We ran r2SCAN+D4 on HfAsI (P2_1/m) (without spin polarization) and found that its volume is 31 Å³/atom.
When Li6BeO4 (P6_3mc) (temperature: 300, bands: hse06, carriers: holes, doping: 19) is calculated with derived from HSE06 and from r2SCAN's bands fitted to HSE06's (with spin-orbit coupling), the calculated band gap with spin-orbit coupling is 6.79 eV.
We ran r²SCAN on TiRu2Al2 (I4/mmm) and found that its net magnetic moment is 0.0 μB/atom.
When NaBeSb (P63/mmc) is calculated with HSE, the calculated band gap is 1.5 eV.
When TlSnTe2 (R-3m) is calculated with r2SCAN+rVV10, the volume is 32 Å³/atom.
We ran GGA-PBEsol on YCu2Ge2 (I4/mmm) and found that its ratio of the highest to the lowest resistivity by direction is 1.02, its phonon-limited resistivity at 300 K along the best direction is 12.37 μΩ cm and its resistivity at 300 K of a square wire 8 nm wide is 31.6 μΩ cm.
We ran HSE on Bi2S2AtI (Pmm2) and found that its calculated band gap is 1.8 eV.
We ran r²SCAN on Li2MgIrGe (R3m) and found that its formation energy is -0.4 eV/atom.